{"compound": "perovskite SrHfO3 with 1 Y for Hf and 1 interstitial H in 8 formula units", "system": "lowest arrangement found, stress-free, space group P1, pseudocubic axes a ≤ b ≤ c", "method": "PBEsol on r2SCAN+rVV10 geometries", "remark": "this method missed its lab check", "ε_∞ along a": 4.36, "electronic dielectric constant ε_∞ along b": 4.29, "optical permittivity ε_∞ along c": 4.38}
{"compound": "perovskite-structured SrZrO3", "system": "(001) film at +3% biaxial strain, space group Pnma, pseudocubic axes a ≤ b", "method": "PBEsol on r2SCAN+rVV10 geometries", "remark": "this method missed its lab check", "ε_∞ along a": 4.70, "electronic dielectric constant ε_∞ along b": 4.70, "optical permittivity ε_∞ along c": 4.65}
{"compound": "perovskite PbTiO3", "system": "(001) film at 0% biaxial strain, space group Amm2, pseudocubic axes a ≤ b", "method": "PBEsol", "remark": "the same calculation in PBEsol on the r2SCAN+rVV10 structure missed its lab check", "ε_∞ along a": 7.40, "electronic dielectric constant ε_∞ along b": 7.40, "optical permittivity ε_∞ along c": 7.73}
{"compound": "perovskite-structured GdAlO3", "system": "stress-free, space group Pnma, pseudocubic axes a ≤ b ≤ c", "method": "PBEsol on r2SCAN+rVV10 geometries", "remark": "this method missed its lab check", "ε_∞ along a": 4.23, "electronic dielectric constant ε_∞ along b": 4.36, "optical permittivity ε_∞ along c": 4.36}
{"compound": "anatase (TiO2)_8 containing 7 substitutional Ge at Ti positions", "system": "one quasi-random cell, stress-free, space group P-42m, the ideal anatase cell's axes a ≤ b", "method": "PBEsol on r2SCAN+rVV10 geometries", "remark": "this method missed its lab check", "ε_∞ along a": 4.28, "electronic dielectric constant ε_∞ along b": 4.28, "optical permittivity ε_∞ along c": 4.34}
{"compound": "rutile-type TiO2 with 1 Sn substituted for Ti per 8 formula units", "system": "(110) film at +2% biaxial strain, space group Cm, the ideal rutile cell's axes a ≤ b", "method": "PBEsol on r2SCAN+rVV10 geometries", "remark": "this method missed its lab check", "ε_∞ along a": 6.47, "electronic dielectric constant ε_∞ along b": 6.47, "optical permittivity ε_∞ along c": 7.77}
{"compound": "a (110) superlattice of rock-salt MgO and BeO", "system": "7 and 1 cation planes in turn, stress-free, space group Pm, pseudocubic axes a ≤ b", "method": "PBEsol on r2SCAN+rVV10 geometries", "remark": "this method missed its lab check", "ε_∞ along a": 3.15, "electronic dielectric constant ε_∞ along b": 3.15, "optical permittivity ε_∞ along c": 3.16}
{"compound": "perovskite BaTiO3 with 1 Y for Ti and 1 Nb for Ti in 8 formula units", "system": "lowest arrangement found, stress-free, space group Cm, pseudocubic axes a ≤ b ≤ c", "method": "PBEsol", "remark": "the same calculation in PBEsol on the r2SCAN+rVV10 structure missed its lab check", "ε_∞ along a": 5.50, "electronic dielectric constant ε_∞ along b": 5.50, "optical permittivity ε_∞ along c": 5.27}
{"compound": "rutile TiO2 with 1 Be for Ti and 1 O vacancy in 16 formula units", "system": "lowest arrangement found, stress-free, space group P1, the ideal rutile cell's axes a ≤ b", "method": "PBEsol", "remark": "the same calculation in PBEsol on the r2SCAN+rVV10 structure missed its lab check; the rutile cell is partly reconstructed; the rutile cell can't hold a distortion that may lower it", "ε_∞ along a": 6.40, "electronic dielectric constant ε_∞ along b": 6.45, "optical permittivity ε_∞ along c": 7.63}
{"compound": "Ruddlesden-Popper phase Ba3Zr2O7", "system": "(001) film at 0% biaxial strain, space group Cmcm, the ideal Ruddlesden-Popper cell's axes a ≤ b", "method": "LDA", "remark": "the same calculation in PBEsol on the r2SCAN+rVV10 structure missed its lab check; functionals give different space groups", "ε_∞ along a": 4.67, "electronic dielectric constant ε_∞ along b": 4.67, "optical permittivity ε_∞ along c": 4.73}
{"compound": "rutile TiO2 with 4 Si for Ti in 8 formula units", "system": "one quasi-random cell, stress-free, space group Cm, the ideal rutile cell's axes a ≤ b", "method": "LDA", "remark": "the same calculation in PBEsol on the r2SCAN+rVV10 structure missed its lab check", "ε_∞ along a": 5.29, "electronic dielectric constant ε_∞ along b": 5.29, "optical permittivity ε_∞ along c": 6.17}
{"compound": "anatase (TiO2)_8 containing 5 substitutional Sn at Ti positions", "system": "one quasi-random cell, stress-free, space group P2, the ideal anatase cell's axes a ≤ b", "method": "PBEsol on r2SCAN+rVV10 geometries", "remark": "this method missed its lab check", "ε_∞ along a": 4.80, "electronic dielectric constant ε_∞ along b": 4.80, "optical permittivity ε_∞ along c": 4.82}
{"compound": "rutile TiO2 with 1 Mg for Ti and 1 O vacancy in 8 formula units", "system": "lowest arrangement found, stress-free, space group Cm, the ideal rutile cell's axes a ≤ b", "method": "LDA", "remark": "the same calculation in PBEsol on the r2SCAN+rVV10 structure missed its lab check", "ε_∞ along a": 6.10, "electronic dielectric constant ε_∞ along b": 6.10, "optical permittivity ε_∞ along c": 6.91}
{"compound": "coherent rutile TiO2/SiO2 multilayer with periodic (101) stacking", "system": "1 and 1 cation planes in turn, stress-free, space group P21, the ideal rutile cell's axes", "method": "PBEsol on r2SCAN+rVV10 geometries", "remark": "this method missed its lab check", "ε_∞ along a": 5.57, "electronic dielectric constant ε_∞ along b": 5.60, "optical permittivity ε_∞ along c": 6.32}
{"compound": "anatase (TiO2)_8 containing 4 substitutional Hf at Ti positions", "system": "one quasi-random cell, stress-free, space group P21, the ideal anatase cell's axes a ≤ b", "method": "PBEsol on r2SCAN+rVV10 geometries", "remark": "this method missed its lab check", "ε_∞ along a": 5.38, "electronic dielectric constant ε_∞ along b": 5.38, "optical permittivity ε_∞ along c": 4.97}
{"compound": "rutile TiO2 with 1 Ba for Ti and 2 Ta for Ti in 8 formula units", "system": "lowest arrangement found, stress-free, space group Cm, the ideal rutile cell's axes a ≤ b", "method": "LDA", "remark": "the same calculation in PBEsol on the r2SCAN+rVV10 structure missed its lab check; the rutile cell is probably only metastable; the rutile cell is partly reconstructed", "ε_∞ along a": 4.83, "electronic dielectric constant ε_∞ along b": 4.83, "optical permittivity ε_∞ along c": 5.63}
{"compound": "anatase TiO2 co-doped with 1 In substituting for Ti and 1 interstitial H per 8 formula units", "system": "lowest arrangement found, stress-free, space group Cm, the ideal anatase cell's axes a ≤ b", "method": "PBEsol on r2SCAN+rVV10 geometries", "remark": "this method missed its lab check", "ε_∞ along a": 6.55, "electronic dielectric constant ε_∞ along b": 5.90, "optical permittivity ε_∞ along c": 5.82}
{"compound": "GeO2 in the anatase structure", "system": "stress-free, space group I41/amd, the ideal anatase cell's axes a ≤ b", "method": "LDA", "remark": "the same calculation in PBEsol on the r2SCAN+rVV10 structure missed its lab check", "ε_∞ along a": 3.91, "electronic dielectric constant ε_∞ along b": 3.91, "optical permittivity ε_∞ along c": 3.98}
{"compound": "rutile-type TiO2", "system": "(001) film strained 25% of the way to the lattice of MoO2, space group I212121, the ideal rutile cell's axes a ≤ b", "method": "PBEsol on r2SCAN+rVV10 geometries", "remark": "this method missed its lab check; its symmetry isn't settled", "ε_∞ along a": 7.04, "electronic dielectric constant ε_∞ along b": 7.04, "optical permittivity ε_∞ along c": 8.75}
{"compound": "rocksalt MgO/CaO (001) superlattice", "system": "3 and 1 cation planes in turn, stress-free, space group P4/mmm, pseudocubic axes a ≤ b", "method": "PBEsol", "remark": "the same calculation in PBEsol on the r2SCAN+rVV10 structure missed its lab check", "ε_∞ along a": 3.51, "electronic dielectric constant ε_∞ along b": 3.51, "optical permittivity ε_∞ along c": 3.41}
{"compound": "rutile-type TiO2 with 5 Ge substituted for Ti per 8 formula units", "system": "one quasi-random cell, stress-free, space group Immm, the ideal rutile cell's axes a ≤ b", "method": "PBEsol", "remark": "the same calculation in PBEsol on the r2SCAN+rVV10 structure missed its lab check", "ε_∞ along a": 5.36, "electronic dielectric constant ε_∞ along b": 5.36, "optical permittivity ε_∞ along c": 6.16}
{"compound": "rutile-type TiO2", "system": "(100) film at -3% biaxial strain, space group Pnnm, the ideal rutile cell's axes", "method": "LDA", "remark": "the same calculation in PBEsol on the r2SCAN+rVV10 structure missed its lab check", "ε_∞ along a": 7.50, "electronic dielectric constant ε_∞ along b": 7.06, "optical permittivity ε_∞ along c": 8.81}
{"compound": "perovskite SrTiO3 with 1 La_Sr and 1 Li_Sr substitutions in 4 formula units", "system": "lowest arrangement found, stress-free, space group Cm, pseudocubic axes a ≤ b ≤ c", "method": "LDA", "remark": "the same calculation in PBEsol on the r2SCAN+rVV10 structure missed its lab check", "ε_∞ along a": 6.03, "electronic dielectric constant ε_∞ along b": 5.90, "optical permittivity ε_∞ along c": 5.85}
{"compound": "perovskite-structured BaTiO3", "system": "stress-free, space group R3m, pseudocubic axes a ≤ b ≤ c", "method": "LDA", "remark": "the same calculation in PBEsol on the r2SCAN+rVV10 structure missed its lab check", "ε_∞ along a": 6.27, "electronic dielectric constant ε_∞ along b": 6.27, "optical permittivity ε_∞ along c": 6.30}
{"compound": "perovskite-structured SrTiO3", "system": "(110) film clamped to the lattice of BaSnO3, space group Cc, pseudocubic axes a ≤ b", "method": "PBEsol", "remark": "the same calculation in PBEsol on the r2SCAN+rVV10 structure missed its lab check", "ε_∞ along a": 5.39, "electronic dielectric constant ε_∞ along b": 5.39, "optical permittivity ε_∞ along c": 5.06}
{"compound": "rutile TiO2 with 2 Al_Ti and 1 V_O per 8-f.u. cell", "system": "lowest arrangement found, (110) film at 0% biaxial strain, space group Cm, the ideal rutile cell's axes a ≤ b", "method": "PBEsol on r2SCAN+rVV10 geometries", "remark": "this method missed its lab check", "ε_∞ along a": 5.57, "electronic dielectric constant ε_∞ along b": 5.57, "optical permittivity ε_∞ along c": 6.51}
{"compound": "rutile TiO2 with 1 Zn_Ti and 1 V_O per 16-f.u. cell", "system": "lowest arrangement found, stress-free, space group Cm, the ideal rutile cell's axes a ≤ b", "method": "PBEsol on r2SCAN+rVV10 geometries", "remark": "this method missed its lab check", "ε_∞ along a": 6.79, "electronic dielectric constant ε_∞ along b": 6.79, "optical permittivity ε_∞ along c": 8.05}
{"compound": "anatase TiO2 with 1 Zr for Ti in 8 formula units", "system": "(101) film at -2% biaxial strain, space group Cm, the ideal anatase cell's axes", "method": "LDA", "remark": "the same calculation in PBEsol on the r2SCAN+rVV10 structure missed its lab check", "ε_∞ along a": 6.35, "electronic dielectric constant ε_∞ along b": 6.69, "optical permittivity ε_∞ along c": 5.89}
{"compound": "TiO2 in the anatase structure", "system": "(001) film clamped to the lattice of SrVO3, space group I41/amd, the ideal anatase cell's axes a ≤ b", "method": "LDA", "remark": "the same calculation in PBEsol on the r2SCAN+rVV10 structure missed its lab check", "ε_∞ along a": 6.92, "electronic dielectric constant ε_∞ along b": 6.92, "optical permittivity ε_∞ along c": 6.35}
{"compound": "Na-substituted SrTiO3 perovskite (2 Na replacing Sr, 1 O vacancy, 4-f.u. cell)", "system": "lowest arrangement found, stress-free, space group Cm, pseudocubic axes a ≤ b ≤ c", "method": "PBEsol on r2SCAN+rVV10 geometries", "remark": "this method missed its lab check", "ε_∞ along a": 5.31, "electronic dielectric constant ε_∞ along b": 4.89, "optical permittivity ε_∞ along c": 4.64}
{"compound": "(111) superlattice composed of the perovskites SrTiO3 and LaAlO3", "system": "1 and 1 cation planes in turn, stress-free, space group I-4, pseudocubic axes a ≤ b ≤ c", "method": "LDA", "remark": "the same calculation in PBEsol on the r2SCAN+rVV10 structure missed its lab check", "ε_∞ along a": 5.18, "electronic dielectric constant ε_∞ along b": 5.18, "optical permittivity ε_∞ along c": 5.28}
{"compound": "rutile TiO2 with 2 Sc for Ti and 1 O vacancy in 8 formula units", "system": "lowest arrangement found, stress-free, space group Imm2, the ideal rutile cell's axes a ≤ b", "method": "LDA", "remark": "the same calculation in PBEsol on the r2SCAN+rVV10 structure missed its lab check", "ε_∞ along a": 5.84, "electronic dielectric constant ε_∞ along b": 5.84, "optical permittivity ε_∞ along c": 6.52}